- HfSe2(0001) on hexagonal ZnS(10-10), fit 3: r2SCAN+rVV10 work per unit area to separate the interface into two free surfaces 0.304 J/m², minimum interfacial distance 2.73 Å, interfacial dipole energy -0.595 eV
- RbCl(100) on RbLaSe2(10-14): r2SCAN+rVV10 work per unit area to separate the interface into two free surfaces 0.513 J/m², minimum interfacial distance 3.08 Å, interfacial dipole energy -1.07 eV
- AlGaN2(010) [wurtzite (10-10)] on hexagonal MoTe2(0001): r2SCAN+rVV10 work per unit area to separate the interface into two free surfaces 0.480 J/m², minimum interfacial distance 3.35 Å, interfacial dipole energy 0.186 eV
- Fm-3m Au(111) on Pm-3m NdCd(110): r2SCAN+rVV10 work per unit area to separate the interface into two free surfaces 2.84 J/m², minimum interfacial distance 2.83 Å, contact potential across the interface 1.66 eV
- GaAs(110) on ScAlN2(010) [wurtzite (10-10)], fit 2: r2SCAN+rVV10 work per unit area to separate the interface into two free surfaces 1.32 J/m², minimum interfacial distance 1.94 Å, interfacial dipole energy 2.77 eV
- Fd-3m NdPt2(100) on Pnma SrSnO3(101), fit 3: r2SCAN+rVV10 (remark: this method failed a lab check: work of separation) work per unit area to separate the interface into two free surfaces 3.64 J/m²
- Cu(110) on PbF4(001), fit 2: r2SCAN+rVV10 (remark: this method failed a lab check: work of separation) work per unit area to separate the interface into two free surfaces 3.75 J/m²
- Pnma SrCO3(101) on P42/nmc ZrO2(001): r2SCAN+rVV10 work per unit area to separate the interface into two free surfaces 0.898 J/m², minimum interfacial distance 2.33 Å, interfacial dipole energy -1.61 eV
- Fm-3m LiCl(100) on P-3m1 CaMg2As2(0001): r2SCAN+rVV10 work per unit area to separate the interface into two free surfaces 0.487 J/m², minimum interfacial distance 2.56 Å, interfacial dipole energy -0.253 eV
- Na2O(111) on CaF2(111): r2SCAN+rVV10 work per unit area to separate the interface into two free surfaces 0.676 J/m², minimum interfacial distance 2.55 Å, interfacial dipole energy -1.65 eV
- PbBr2(001) on MgB9N(0001): r2SCAN+rVV10 work per unit area to separate the interface into two free surfaces 0.624 J/m², minimum interfacial distance 2.54 Å, interfacial dipole energy -0.438 eV
- Ir(111) on monoclinic MoO2(100), fit 3: r2SCAN+rVV10 work per unit area to separate the interface into two free surfaces 2.50 J/m², minimum interfacial distance 2.02 Å, contact potential across the interface 1.23 eV
- YF3(111) on RbO(011): r2SCAN+rVV10 work per unit area to separate the interface into two free surfaces 0.719 J/m², minimum interfacial distance 2.13 Å, interfacial dipole energy 1.89 eV
- cubic ZnS(110) on PbTi3O7(100): r2SCAN+rVV10 work per unit area to separate the interface into two free surfaces 0.851 J/m², minimum interfacial distance 1.89 Å, interfacial dipole energy 1.18 eV
- GaGeTe(0001) on Dy2O2Te(102): r2SCAN+rVV10 work per unit area to separate the interface into two free surfaces 0.355 J/m², minimum interfacial distance 3.49 Å, interfacial dipole energy 0.375 eV
- BeO(11-20) on CaCN2(11-20): r2SCAN+rVV10 work per unit area to separate the interface into two free surfaces 0.770 J/m², minimum interfacial distance 1.81 Å, interfacial dipole energy 0.777 eV
- Pm-3m FeCo(110) on F-43m BP(110): r2SCAN+rVV10 (remark: this method failed a lab check: work of separation) work per unit area to separate the interface into two free surfaces 3.13 J/m²
- trigonal La2O3(01-11) on TiO2(100) [P42/mnm]: r2SCAN+rVV10 work per unit area to separate the interface into two free surfaces 1.22 J/m², minimum interfacial distance 1.73 Å, interfacial dipole energy -1.62 eV
- LiH(100) on CdTe(100): r2SCAN+rVV10 work per unit area to separate the interface into two free surfaces 0.371 J/m², minimum interfacial distance 1.98 Å, interfacial dipole energy -1.12 eV
- Fm-3m CdF2(110) on Pa-3 MgSe2(110): r2SCAN+rVV10 work per unit area to separate the interface into two free surfaces 1.21 J/m², minimum interfacial distance 2.01 Å, interfacial dipole energy -2.03 eV
- I-4 Zr3Te(100) on Fm-3m LiF(100): r2SCAN+rVV10 (remark: this method failed a lab check: work of separation) work per unit area to separate the interface into two free surfaces 0.495 J/m²
- P63/mmc MoS2(0001) on P63/mmc WS2(0001): r2SCAN+rVV10 work per unit area to separate the interface into two free surfaces 0.352 J/m², minimum interfacial distance 3.54 Å, interfacial dipole energy 0.0375 eV
- BeO(0001)B on WS2(0001), fit 2: r2SCAN+rVV10 work per unit area to separate the interface into two free surfaces 0.571 J/m², minimum interfacial distance 2.29 Å, interfacial dipole energy 0.371 eV
- F-43m VFeSb(100) on Cmce LaOS(201): r2SCAN+rVV10 work per unit area to separate the interface into two free surfaces 1.82 J/m², minimum interfacial distance 1.68 Å, interfacial dipole energy 0.137 eV
- BaF2(110) on BaPdS2(110): r2SCAN+rVV10 work per unit area to separate the interface into two free surfaces 0.608 J/m², minimum interfacial distance 2.72 Å, interfacial dipole energy -1.01 eV
- LiF(100) on SiGe(110), fit 2: r2SCAN+rVV10 work per unit area to separate the interface into two free surfaces 0.192 J/m², minimum interfacial distance 2.99 Å, interfacial dipole energy -0.302 eV
- CoSi2(110) on Ni2Ge(100), fit 2: r2SCAN+rVV10 work per unit area to separate the interface into two free surfaces 2.97 J/m², minimum interfacial distance 2.10 Å, contact potential across the interface 0.166 eV
- Cmc21 Ca3Ti2O7(100) on I4/mmm BaO2(001): r2SCAN+rVV10 work per unit area to separate the interface into two free surfaces 1.39 J/m², minimum interfacial distance 2.25 Å, interfacial dipole energy -0.430 eV
- ZnSe(110) on BeS(110): r2SCAN+rVV10 work per unit area to separate the interface into two free surfaces 0.172 J/m², minimum interfacial distance 3.47 Å, interfacial dipole energy 0.00422 eV
- PbF2(111) on cubic CdS(111)A, fit 2: r2SCAN+rVV10 work per unit area to separate the interface into two free surfaces 0.662 J/m², minimum interfacial distance 2.34 Å, interfacial dipole energy -0.0809 eV
- NaCl(100) on CaMg2Sb2(0001): r2SCAN+rVV10 work per unit area to separate the interface into two free surfaces 0.452 J/m², minimum interfacial distance 2.58 Å, interfacial dipole energy -1.22 eV
- Amm2 BaTiO3(100) on I4/mmm Ba3In2O6(001): r2SCAN+rVV10 work per unit area to separate the interface into two free surfaces 2.88 J/m², minimum interfacial distance 1.92 Å, interfacial dipole energy 1.87 eV